Calculated properties

orthorhombic Ba1 S6 Y4(130) surface in Cmcm, no. 63, terminated by Ba (out of BaS), with S (out of BaS) and 2 S beneath by DFT (r2SCAN) => tensile surface stress averaged over directions 1.2 N/m